Crystal, Space group, System, Theory, Work function Φ [eV]
V10Mn(20-1), "C2/m, monoclinic", "outermost layer V, subsurface V, V, V, V and Mn", DFT (r2SCAN), 3.9